Simulation summary

ScMnGe [I4/mmm], (001) surface, 13.4 Å film by PBEsol+SOC -> work function 3.38 eV
NiAsS [Pca21], (010) surface, 16.8 Å film by BEEF-vdW -> work function 5.08 eV
tetragonal CoPt₅Ni₄ (110) surface [P4/mmm, tetragonal], d_slab = 7.6 Å by GGA-PBEsol -> work function 5.37 eV
Nb₆CN₂, slab cut parallel to the (101̄0) plane, around 9 Å in thickness, indices relative to the ordered structure's axes by optB88-vdW -> work function 3.81 eV
V2Rh3 [Immm], (110) surface, 8.6 Å film by GGA-PBEsol -> work function 4.85 eV
orthorhombic ZrMoGe (100) surface [Pnma, orthorhombic], d_slab = 7.0 Å by HSE06 -> work function 2.76 eV
BaNi3Ga2 [P-1], (001) surface, 13.9 Å film by r²SCAN -> work function 3.05 eV
tetragonal Hf₄SnGe (101) surface [P4/mcc, tetragonal], d_slab = 4.2 Å by optPBE-vdW -> work function 4.02 eV
tetragonal Ti₂Al₃ (110) surface [P4/m, tetragonal], d_slab = 8.9 Å by HSEsol -> work function 3.78 eV
IrPt3Sb8 [R-3], (0001) surface, 7.5 Å film by vdW-DF2 -> work function 4.53 eV
TiPd₂Sn, slab cut parallel to the (110) plane, approximately 9 Å thick, with Pt on the outermost Pd sites by MVS -> work function 4.37 eV
ScAuAgGa, slab cut parallel to the (110) plane, approximately 9 Å thick, with Li on the outermost Ag sites by BEEF-vdW -> work function 3.21 eV
hexagonal Pt₂Te (0001) surface [P6₃/mmc, hexagonal], d_slab = 17.4 Å by r²SCAN -> work function 4.94 eV
orthorhombic NbW₂Mo (010) surface [Immm, orthorhombic], d_slab = 6.7 Å by HISS -> work function 4.85 eV
Ti3Sn [Cmcm], (110) surface, 5.0 Å film by HSEsol -> work function 4.43 eV
Ti₂Sn, slab cut parallel to the (101̄0) plane, approximately 8 Å thick, with Si on the outermost Sn sites by r²SCAN (remark: doubtful) -> work function 3.97 eV
cubic HoAuPb (110) surface [F4̄3m, cubic], d_slab = 4.8 Å by r²SCAN -> work function 3.69 eV
SrMg2Pt [R3m], (11-20) surface, 13.8 Å film by vdW-DF3-opt1 -> work function 3.24 eV
MgZrIrAl [F-43m], (110) surface, 9.0 Å film by vdW-DF-cx -> work function 3.16 eV
trigonal CaMgPt₂Al₂ (101̄0) surface [P3̄m1, trigonal], d_slab = 15.2 Å by GGA-PBEsol -> work function 4.30 eV
WRh [P4/mmm], (101) surface, 4.5 Å film by GGA-PBEsol -> work function 4.97 eV
VAl5, (10-10) film, about 13 Å thick ({11-20} on the underlying hexagonal axes), with Tl for the outermost Al by r²SCAN (remark: doubtful) -> work function 3.88 eV
VIr3In2 [P4/mmm], (101) surface, 11.2 Å film by r²SCAN -> work function 4.31 eV
Y3AlN [Cmcm], (110) surface, 6.8 Å film by r2SCAN+SOC -> work function 2.54 eV
MoO₂, slab cut parallel to the (110) plane, approximately 10 Å thick, with Se on the outermost O sites by r²SCAN -> work function 4.94 eV
monoclinic RbCuTe₃ (001) surface [C2/c, monoclinic], d_slab = 11.5 Å by r2SCAN+SOC -> work function 4.86 eV
RuPt₃, slab cut parallel to the (110) plane, ~10 Å slab cut parallel to {100} of the cubic parent structure, with Au occupying the outermost Pt sites by r²SCAN (remark: doubtful) -> work function 5.18 eV
trigonal WMoCr (112̄0) surface [P3m1, trigonal], d_slab = 4.3 Å by HSEsol+SOC -> work function 4.74 eV
tetragonal VPtGa (100) surface [I4mm, tetragonal], d_slab = 9.7 Å by r²SCAN -> work function 4.32 eV
TiCoPtGa, slab cut parallel to the (100) plane, approximately 10 Å thick, with Pb on the outermost Ga sites by r²SCAN -> work function 4.25 eV
Np2Rh2In [P4/mbm], (100) surface, 11.2 Å film by GGA-PBEsol -> work function 3.34 eV
tetragonal FeCo₅ (110) surface [P4/mmm, tetragonal], d_slab = 6.9 Å by vdW-DF-C09 -> work function 4.39 eV